DFT results

GdMnSi [#129], Sb_{Si} defect, 1/8 substitution by r2SCAN -> near-Fermi-level density of states (DOS, window half-width ≈ 0.4 eV) 0.693 states/eV per atom, near-E_F spin polarization -34.18 %, total spin magnetic moment of the cell 91.49 Bohr magnetons, highest spin moment of any atom 7.419 Bohr magnetons
RuCo₂Ni₃Al₆ [#107], V_{Al}⁰ defect (site 2 of 3), 24 atoms per supercell by PBEsol -> near-Fermi-level density of states (DOS, window half-width ≈ 0.4 eV) 0.500 states/eV per atom, total spin magnetic moment of the cell 0.000 Bohr magnetons, highest spin moment of any atom 0.000 Bohr magnetons
Ca₂CuZn₄Ge₃ [#115], Cuᵢ⁰ defect, 30 atoms per supercell by HISS -> near-Fermi-level density of states (DOS, window half-width ≈ 0.4 eV) 0.187 states/eV per atom
NbNi2Sn [Fm-3m] by r2SCAN -> near-Fermi-level density of states (DOS, window half-width ≈ 0.4 eV) 0.613 states/eV per atom
TiCoGe [#157], Ga_{Ge} defect (next to 6 Co and 3 Ti), 1/9 substitution by PBEsol -> near-Fermi-level density of states (DOS, window half-width ≈ 0.4 eV) 0.773 states/eV per atom, near-E_F spin polarization 1.58 %, total spin magnetic moment of the cell 0.731 Bohr magnetons, highest spin moment of any atom 0.096 Bohr magnetons
Ir₂RhAl₃ [#123] by HSE06 -> near-Fermi-level density of states (DOS, window half-width ≈ 0.4 eV) 0.191 states/eV per atom
4H-BaRuO₃ [#194] by r2SCAN -> near-Fermi-level density of states (DOS, window half-width ≈ 0.4 eV) 0.593 states/eV per atom
Au₈Sn [#139], Al_{Sn} defect, 1/8 substitution by PBEsol -> near-Fermi-level density of states (DOS, window half-width ≈ 0.4 eV) 0.335 states/eV per atom